Task: estimate the r²SCAN+rVV10 result for a shorted capacitor of wurtzite Al0.67Sc0.33N (0001) on Pt(111) and under Ti-ended TiN(111) (8 cation planes thick, ordered alloy with zigzag chains of the rarer cation, fcc Pt and rock-salt TiN strained to fit the film, abrupt single-domain model, polarized away from the top interface, at the interface that the polarization points away from) (remark: not checked against measurements; the top electrode is strained by up to 5.6%).
Answer: interfacial separation (outermost film cations to first electrode plane) 2.47 Å, buckling of the interfacial electrode plane 0.08 Å, QTAIM charge per unit area on the closer half of the electrode 6.05 e/nm², mean Bader charge on the outermost nitrogen atoms of the film -2.18 e and furthest extent of the film's nitrogen beyond its last cation layer towards the electrode 0.86 Å

Q: What does CCSD(T)//ωB97X-D3(BJ) give for the gas-phase ion-pair formation e⁻ + RhF2Cl → RhF2⁺ + Cl⁻ + e⁻ (remark: not checked against measurements)?
A: The reaction threshold energy from thermochemistry at 0 K is 9.28 eV.

Task: estimate the DFT (r2SCAN) result for polar orthorhombic HfO2 (space group Pca2_1) with 3.12% of the cations replaced by Sc and 1.56% of the anions replaced by F (unstressed, one Hf31ScO63F SQS, +P to −P along the lowest unconstrained path located, 32 f.u. switched) (remark: not checked against measurements).
Answer: activation barrier for ferroelectric switching 63.3 meV per formula unit

Task: estimate the RPBE//rev-vdW-DF2 result for the reaction Rh(cod)(Cp)* → Rh(cod)* + (Cp)* on Rh(111) (cod: 1,5-cyclooctadiene) (remark: the path may rise further; only an estimate, as no saddle converged).
Answer: ETS relative to the gas-phase reactant 0.79 eV

Q: What does B3LYP-D4/C-PCM with no outer waters give for the aqueous [Ru(H2PO4)(H2O)5]²⁺ ion (octahedral, doublet, ligand bound by 1 phosphoryl O, protonated at phosphoryl O ×2; ligand, in any protonation state: phosphate)?
A: The length of the O–H bond to the most positive H atom is 0.974 Å, the zero-point energy correction is 442.1 kJ/mol and the number of atoms directly bonded to the ruthenium atom is 6.

Q: What does binary-encounter-Bethe (BEB) theory on Hartree-Fock orbitals with an ωB97M-V threshold give for gaseous SeHCl (name: chlorohydridoselenium) (remark: not checked against measurements)?
A: The Maxwellian electron-impact ionization rate coefficient at Te = 2 eV is 2.7e-16 m³/s, the Maxwellian electron-impact ionization rate coefficient at Te = 3 eV is 2e-15 m³/s, the Maxwellian electron-impact ionization rate coefficient at Te = 5 eV is 1.2e-14 m³/s and the Maxwellian electron-impact ionization rate coefficient at Te = 10 eV is 6e-14 m³/s.

Q: What does PBEsol on HSE06 geometries give for Ga on Si's site next to N on O's site in α-quartz SiO2 in P3221 (charge -1, spin 1/2, about C1 symmetry, nucleus: N with 1 Si at 1.69 Å and 1 Ga at 1.87 Å, part of the defect and with the most spin)?
A: The ¹⁴N isotropic hyperfine coupling constant is 17.9 MHz, the ¹⁴N anisotropic hyperfine constant b (A∥ = a + 2b) is 38.0 MHz, the ¹⁴N nuclear quadrupole coupling constant is 5.38 MHz and the spin-up minus spin-down electron count in the atom's Voronoi cell is 0.864 electrons.

Q: What does r²SCAN+rVV10//rev-vdW-DF2 give for cyclo-C(CHCH3)CHCHCHCH_ads at the Ru(0001) surface (remark: the same calculation in rev-vdW-DF2 missed its lab check on binding energies)?
A: The Gibbs adsorption energy within the harmonic approximation at 200 °C and 10 Pa is -2.79 eV, the Gibbs adsorption energy within the harmonic approximation at 300 °C and 10 Pa is -2.49 eV and the Gibbs adsorption energy within the harmonic approximation at 400 °C and 10 Pa is -2.19 eV.

Q: What does rev-vdW-DF2 give for SiIOH surface species on an MoSi2(112) slab (tetragonal, Si-terminated)?
A: The shortest adsorbate-surface Si-Si bond length is 2.29 Å, the shortest interfacial Si–Mo bond, adsorbate Si to surface Mo is 2.51 Å, the O-H bond length of the adsorbed species is 0.97 Å, the O-Si bond length of the adsorbed species is 1.66 Å and the Si-I bond length of the adsorbed species is 2.53 Å.

Q: What does detailed balance with unit sticking on optB88-vdW//rev-vdW-DF2 give for SiCl3F adsorbed on the silicon-terminated (021) face of the C49 polymorph of TiSi2 (a axis shortest, b axis longest) (remark: the same calculation in rev-vdW-DF2 missed its lab check on binding energies)?
A: The desorption rate constant at 200 °C, log10(k/s⁻¹) is 12.0, the desorption rate constant at 300 °C, log10(k/s⁻¹) is 12.6 and the desorption rate constant at 400 °C, log10(k/s⁻¹) is 13.0.

Q: What does optB88-vdW//rev-vdW-DF2 give for CCN/RuSi(110) (CsCl-type, Ru/Si-terminated) (remark: the same calculation in rev-vdW-DF2 missed its lab check)?
A: The energy of formation from CH4(g), NH3(g) and H2(g) is 4.42 eV.

Q: What does r²SCAN-D4//ωB97X-D3(BJ) give for the gas-phase dissociative electron attachment e⁻ + SiS2 → SiS + S⁻ (remark: not checked against measurements)?
A: The reaction threshold energy from thermochemistry at 0 K is 1.58 eV.

Q: What does PBEsol ΔSCF on r²SCAN+rVV10 geometries give for a C atom (bonded to 2 C and F; one of 2 alike) of intact adsorbed hexafluorobutadiene on clean α-Al2O3(0001) (surface coverage 0.73 nm⁻²) (remark: not checked against measurements)?
A: The core-level C 1s binding-energy shift (relative to C bonded to 2 C and F in gaseous C4F6) is -1.99 eV.

Task: estimate the hybrid DFT (HSE06) result for regular network O atom close to the interface of amorphous HfO2 on amorphous InGa3Zn2O8 (5.5 Å into the amorphous HfO2 from interface 2, total charge +1, reaction: O-H → H on another O, sought towards the channel's middle) (remark: one path at one site in one model; not checked against measurements).
Answer: forward barrier height 0.03 eV, reverse barrier 0.70 eV and EFS − EIS -0.67 eV

Task: estimate the DD-RSH-CAM result for Ru(B) in monoclinic Al7BN8 in Cm (alloy with an ordered atomic arrangement) (remark: less sure for a partly filled d or f shell).
Answer: (-1/-2) thermodynamic transition level above the valence band edge 4.32 eV and (-1/-2) thermodynamic transition level below the conduction band edge 1.60 eV

Q: What does DFT (r2SCAN) give for the O(i)-Mg(Zn) complex in monoclinic InGaZnO4 in P2/m (ordered cation distribution, stable (not metastable) configuration for each charge state) (remark: the supercell may bias an open shell's anisotropy; not checked against measurements)?
A: The algebraically smallest eigenvalue of Pij, the elastic dipole tensor, in the +1 charge state with EF at the valence-band edge (positive if the crystal expands) is 8.2 eV, the second-largest principal value of the elastic dipole tensor Pij at q = +1 with the Fermi level at the valence band edge (positive sign for expansion) is 9.9 eV and the highest elastic dipole principal value for the defect with charge +1, Fermi level at the top of the valence band (expansion positive) is 13.9 eV.

Task: estimate the ωB97M-V//ωB97X-D3(BJ) result for the gas-phase reaction HOI⁻ → OH⁻ + I (remark: not checked against measurements).
Answer: dissociation energy at 0 K 1.84 eV

Q: What does PBE0-D3(BJ)/SMD//B3LYP-D4 give for the oxidation of the Si-Si linkage in Si(SiH3)(OH)2-SiH3 (a molecular model of silicon) in aqueous media with H2O2 as the oxidant (microsolvated by 3 additional H2O, c(etchant) = 1 mol/L, oxidation in multiple steps) (remark: this method missed its lab check; in ωB97M-V/SMD it lies below a neighboring minimum, so is no barrier from that side)?
A: The ΔG at 25 °C from the separated reactants to the first transition state (Si–O bond formation with hydrogen transfer) is 65.1 kJ/mol.

Task: estimate the RPBE//rev-vdW-DF2 result for the reaction MoO2Cl* → MoO2* + Cl* on Mo(110) (remark: the saddle is mainly another motion than the bond's breaking).
Answer: ETS − EIS, with the adsorbed reactant as initial state 0.13 eV

Task: estimate the hybrid DFT (HSE06) result for Ge on S's site in zinc-blende CdS in F-43m.
Answer: nearest-neighbour Ge–S distance, charge state +4 2.37 Å, off-center displacement of Ge (charge state +4) 2.21 Å, nearest-neighbour Ge–S distance, charge state +2 2.39 Å, off-center displacement of Ge (charge state +2) 1.69 Å, nearest-neighbour Ge–Cd distance, charge state 0 2.57 Å and off-center displacement of Ge (charge state 0) 0.08 Å

Task: estimate the harmonic transition-state theory on optB88-vdW//rev-vdW-DF2 result for the reaction cyclo[CCHCHCHCH]* → CHCHCHCHC* on Si-terminated ZrSi2(021) (axes c < a < b) (remark: the same calculation in rev-vdW-DF2 missed its lab check on barriers).
Answer: log10 of the rate constant of the forward reaction in s⁻¹ at 200 °C 4.3, log10 of the rate constant of the forward reaction in s⁻¹ at 300 °C 6.0, log10 of the rate constant of the forward reaction in s⁻¹ at 400 °C 7.1 and log10 of the reverse rate constant in s⁻¹ at 300 °C 7.3

Q: What does RPBE//rev-vdW-DF2 give for the surface reaction AlH(CH3)2_ads → AlH(CH3)_ads + CH3_ads at the Al-terminated (001) surface of θ-CuAl2 (remark: this method puts whole depositions too far uphill)?
A: The reaction energy for separately adsorbed reactants and products is -0.19 eV.

Q: What does B3LYP-D4/C-PCM give for the intermediate of the Ga(OH)F(H2O)-OGa(OH)2(H2O) + HF reaction (Ga2O3 cluster model, Ga–O cleavage, in water) (3 further explicit waters, etchant at 1 mol/L, a path on which the metal first binds the new group; at this point: with the bond whole and a new group other than water on the metal)?
A: The length of the Ga–O bond to the leaving group is 2.001 Å.

Q: What does optB88-vdW//rev-vdW-DF2 give for SiF3I(a) → SiF3(a) + I(a) on the Si-terminated (111) face of CoSi2 (remark: not checked against measurements)?
A: The reaction energy for separately adsorbed reactants and products is -1.23 eV.

Task: estimate the transition-state theory on rev-vdW-DF2//r²SCAN+rVV10 result for the reaction C6H6 → C6H5* + H* (by C-H scission) on clean (111) facet of Cu (0.88 nm² slab cell, gas phase at 10 Pa) (remark: this method missed its lab check on sticking probabilities; assumes that the H is carried off).
Answer: log10 of net reaction events per site per second at 150 °C, disregarding competing reactions -10.2, log10 of net reaction events per site per second at 250 °C, disregarding competing reactions -7.9, log10 of net reaction events per site per second at 350 °C, disregarding competing reactions -6.3 and log10 of net reaction events per site per second at 450 °C, disregarding competing reactions -5.1

Task: estimate the ωB97M-V//ωB97X-D3(BJ) result for the gas-phase dissociative ionization e⁻ + RhBr4 → RhBr3 + Br⁺ + 2 e⁻ (remark: not checked against measurements; a ground state's spin is unsure).
Answer: reaction threshold energy from thermochemistry at 0 K 13.09 eV

Q: What does LAK on r²SCAN geometries give for a Ga atom (bonded to 4 O; 3.67 Å from the defect) at interstitial H (charge -1; as a hydroxyl; nearest metals Ga at 2.4 Å, Ga at 2.4 Å, Ga at 2.8 Å, Ga at 3.0 Å and Ga at 3.3 Å) in a-Ga2O3 (remark: such values missed their lab check; a learned potential made the glass; metals trap two of the electrons, and in HSE06 such forms are almost never as stable as charge +1; includes a lasting rearrangement of the glass)?
A: The C_Q(⁷¹Ga) is -24.0 MHz.

Task: estimate the rev-vdW-DF2//r²SCAN+rVV10 result for the ligand transfer O* + SiF4 → O-SiF3* + F*, which hands F to a top In atom (originally bonded to 5 O) on clean bixbyite In2O3(111) (in-plane supercell area: 1.78 nm2) (remark: not checked against measurements).
Answer: binding energy of the reactant on the surface before reaction (negative if bound) -0.86 eV

Q: What does r²SCAN+rVV10 give for the reaction Hhfac → hfac* + H* (by O-H scission; Hhfac = hexafluoroacetylacetone (enol)) on OH-terminated amorphous HfO2 (6.7 OH nm⁻²) (1.19 nm² periodic slab model) (remark: not checked against measurements; one patch of a glass that a learned potential made)?
A: The E(adsorbed products) − E(separated reactants) is -1.80 eV.

Q: What does HSE06 on r²SCAN+rVV10 geometries give for polar orthorhombic (Pca21) HfO2 with Sr on 3.12% of the cation sites and compensating vacancies on 1.56% of the O sites ((111) film at +2% biaxial strain, one quasi-random Hf31SrO63 cell, lowest unconstrained path found for polarization reversal in 32 formula units) (remark: not checked against measurements; the path passes a structure below both polar states)?
A: The activation barrier for ferroelectric switching is 38.5 meV per formula unit.

Task: estimate the HSE06 on r²SCAN geometries result for In2O3 (cubic, Ia-3) with 4.17% F occupancy of the O sublattice (1.9×10²¹ cm⁻³) (periodic dopants in the neutral charge state, lattice vectors of the r2SCAN-relaxed undoped host, spin-orbit effects omitted) (remark: not checked against measurements).
Answer: band velocity at EF normalised to the undoped value after correction for band folding by the dopant array 1.02, Bloch spectral weight of the unfolded band at the Fermi level EF 98 %, F character of the band at the Fermi surface 1.0 % and projected weight of the undoped band on the atom to be replaced, at the Fermi surface 2.0 %

Q: What does DFT (LDA) give for cubic zinc-blende AlN with 8.33% of the cations substituted by In (zero stress, one Al44In4N48 special quasirandom structure (SQS)) (remark: not checked against measurements)?
A: The total energy difference with respect to the wurtzite phase is 24.0 meV per formula unit.